DFT results

GGA-PBEsol run on the hcp Ru(0001) / Ir2Si-terminated MnP-type IrSi(101) junction, listed from the bottom up, matched at 12:3 surface cells, strained by up to 2.1%, close-packed rows parallel (remark: the same calculation in r2SCAN missed its lab check; an idealized interface) finished: W_ad (IrSi on Ru) = 4.15 J m⁻²
HSE run on regular silicon-silicon bond near the interface of SiO₂ on Si₀.₇₅Ge₀.₂₅(001) biaxially strained to match silicon, 1.6 Å into the Si0.75Ge0.25 from interface 1, total charge +1, reaction: Si-H-Si → Si-Si + H on a nearby anion (remark: one path at one site in one model; the products have a lower arrangement; not checked against measurements) finished: reverse energy barrier = 0.89 eV, energy of the final state relative to the initial state = 0.56 eV
rev-vdW-DF2//r2SCAN+rVV10 run on MoO2Cl2 adsorbed on fluorinated bixbyite In2O3(111), with 3.4 bridging F per nm², coverage 0.56 per nm², intact (remark: not checked against measurements; a bond of the surface opens) finished: electronic adsorption energy ΔE_ads, exothermic negative = -1.35 eV
DFT-LDA run on SrTiO₃-based perovskite alloy with 1 La on the Sr sublattice and 1 Al on the Ti sublattice per 4 formula units, lowest arrangement found, (111) film clamped to the lattice of SrRuO3, space group P1, pseudocubic axes a ≤ b ≤ c (remark: not checked against measurements; for one orientation of the dopants) finished: a = 3.834 Å, cell parameter along the b axis = 3.835 Å, lattice constant c = 3.856 Å, formula unit volume V_fu = 56.69 Å³, average bond angle at the anions bridging octahedra = 169.1 °, maximum deviation from 90° of the angles between lattice vectors = 0.9 °
r2SCAN+rVV10 run on trimethyl indium adsorbed on the bare (111) facet of Cu₂O, coverage 0.81 per nm², intact (remark: partly dissociated, with a bond stretched by over 18%; the surface is metastable, as it has a lower form) finished: min. d(In–Cu), adsorbate In to surface Cu = 2.82 Å, min. d(In–O), adsorbate In to surface O = 2.29 Å, min. d(C–Cu), adsorbate C to surface Cu = 1.93 Å, largest change in In-C bond length on adsorption = 0.427 Å, largest change in C-H bond length on adsorption = 0.012 Å
CCSD(T)//ωB97X-D3(BJ) run on gas-phase dissociative electron attachment e⁻ + GaMeEt → GaEt + CH3⁻ (remark: not checked against measurements) finished: 0 K thermochemical limit for the reaction = 1.36 eV
ωB97M-V/SMD//B3LYP-D4 with no outer waters run on aqueous-phase [Ti(C₆H₅O₇)(OH)₂(H₂O)]−, distorted octahedral, singlet, ligand bound by 1 alcohol O and 2 carboxyl O, protonated at carboxyl O; ligand, in any protonation state: citrate finished: IAO partial charge of Ti = 1.48 e, intrinsic atomic orbital charge on the citrate ligand = -1.88 e, net IAO charge on the coordinated water molecule = 0.18 e, mean IAO fragment charge per hydroxido ligand = -0.39 e, IAO charge on the most positive H = 0.442 e
transition-state theory on optB88-vdW//r2SCAN+rVV10 run on 4H-SiC(0001), with one OH on each top Si atom, reaction O-H* + Hf(NMe2)4 → O-Hf(NMe2)3* + HNMe2 (with further changes of bonds; Hf(NMe2)4 = tetrakis(dimethylamido)hafnium), 0.98 nm² cell, gas at 10 Pa (remark: r2SCAN+rVV10 missed its lab check on sticking probabilities; no saddle was found; on the hexagonally stacked one of this polytype's two terraces) finished: log10 γ (γ = reaction probability per collision) at 250 °C = 0.0
r2SCAN + Boltzmann transport with a constant relaxation time run on Cu₅As₂ (Ibam), r2SCAN structure, axes c < a < b (remark: this method missed its lab check on Hall coefficients for a constant mean free path) finished: initial slope dρ_H/dB of the ordinary Hall resistivity for B ∥ a at 295 K (negative if electron-like) = 0.771 ×10⁻¹⁰ m³/C, ordinary Hall effect (OHE) coefficient in a weak b-axis magnetic field at 295 K (negative for electrons) = 0.719 ×10⁻¹⁰ m³/C, ordinary Hall coefficient R_0 in the low-field limit (T = 295 K, H ∥ c, negative for electrons) = 1.23 ×10⁻¹⁰ m³/C, low-field ordinary Hall constant at 295 K, averaged over field directions (positive if hole-like) = 0.908 ×10⁻¹⁰ m³/C
CCSD(T)//ωB97X-D3(BJ) run on vapor-phase SiH₂Cl₂ addition to MoOCl₄ producing Mo(SiH₂ClO)Cl₅ (remark: not checked against measurements) finished: enthalpy of reaction at 298 K = 64.9 kJ/mol
B3LYP-D4/C-PCM with no outer waters run on aqueous C6H5O2⁻, singlet, protonated at phenolic O; ligand, in any protonation state: catecholate finished: r(O–H) for the most positive H = 0.982 Å, zero-point energy (ZPE) = 251.1 kJ/mol
HISS run on O interstitial in amorphous In-Ga-Zn-O (In:Ga:Zn = 2:1:1), at a site where it rests at charge 0 as a peroxide ion, with O bonded to Ga at 2.09 Å, In at 2.29 Å, and O bonded to In at 2.18 Å, In at 2.19 Å (remark: a learned potential made the glass; not checked against measurements, and a related check on crystals missed; a single hole may be bound too weakly; one site in one model) finished: (0/−) defect level below the bottom of the conduction band = 0.97 eV, (−/2−) defect level below the bottom of the conduction band = 1.62 eV, (0/−) defect level above the top of the valence band = 2.28 eV, (−/2−) defect level above the top of the valence band = 1.63 eV
r2SCAN-D4//ωB97X-D3(BJ) run on gaseous TaI5, name: tantalum pentaiodide (remark: not checked against measurements; includes a large, rough spin-orbit shift) finished: VIE = 8.18 eV
optB88-vdW//r2SCAN+rVV10 run on amorphous HfO₂ surface bearing 6.7 OH groups per nm², reaction O-H* + HfI4 → O-HfI3* + HI at a full inhibitor layer of ethanol (bound by EtOH + OH* → C2H5O* + H2O; 5.9 per nm²), 1.19 nm² cell (remark: not checked against measurements; a lower path may exist; an unconfirmed saddle; one patch of a glass that a learned potential made) finished: E_TS − E(separated reactants) = 0.24 eV, activation barrier relative to the adsorbed state = 1.15 eV, change in transition-state energy due to the inhibitor (inhibited − uninhibited, most favorable site on each) = 2.21 eV
ωB97M-V/SMD//B3LYP-D4 run on neutral Si–Ge bond hydrolysis in SiH₂(GeH₃)–GeH₃ (SiGe cluster model) in water, 3 further explicit waters, in pure water, an alternative to the lowest path found, direct path with no adduct (remark: this method missed its lab check; rough, as a constrained structure stands in for a saddle; ωB97M-V's barriers for Ge and SiGe are far above those from measured etch rates) finished: maximum Gibbs energy rise from the reactants or any minimum to a later transition state at 25 °C = 119.2 kJ/mol
a mean-field microkinetic model on r2SCAN+rVV10//rev-vdW-DF2 (worse than guessing on published processes) run on thermal ALD cycle Ru(PF₃)₅/purge/O₂/purge/CH₃OH/purge for Ru growth on Ru(0001), doses: 10 Pa for 2 s then 100 Pa for 10 s then 100 Pa for 10 s, with 5 s purges (remark: this model missed its lab check; no growth of Ru; that may be false, as this functional puts deposition too far uphill) finished: net growth per cycle of ruthenium at a deposition temperature of 100 °C = 0.00 atoms/nm², net growth per cycle of ruthenium at a deposition temperature of 200 °C = 0.00 atoms/nm², net growth per cycle of ruthenium at a deposition temperature of 300 °C = 0.00 atoms/nm², net growth per cycle of ruthenium at a deposition temperature of 400 °C = 0.00 atoms/nm²